Computed values

La5As4Bi (space group R-3m) was studied in HSE06 hybrid DFT (remark: doubtful: it includes the strain energy of another functional's geometry), where its energy of formation equals -1.7 eV per atom.
BaMn2Ge2(100) surface (space group I4/mmm) (d_slab = 6.0 Å) was studied in SOGGA (remark: doubtful: it includes the strain energy of another functional's geometry), where its surface energy equals 1.2 J/m².